Simulation summary

We ran r2SCAN on HSE06 geometries on B on C's site in 4H-SiC (P63mc) (4H polytype, charge +1, spin 1, on the quasi-cubic site of C, about Cs symmetry, nucleus: C with 4 Si at 1.88 to 1.90 Å, 3.09 Å from the atom with the most spin, mean of 4 alike) (remark: the ground state is unsure; in a test radical the isotropic part was over 25% off the all-electron value) and found that its isotropic ¹³C hyperfine coupling a is 7.25 MHz and its axial ¹³C hyperfine coupling b (A∥ = a + 2b) is 3.28 MHz.